Q: What does DFT-PBE give for Mo6AlPt (space group Pm-3) (remark: doubtful: it includes the strain energy of another functional's geometry)?
A: The mixing energy relative to Mo3Al and Mo3Pt in the Pm-3n structure is -8.415 meV atom⁻¹.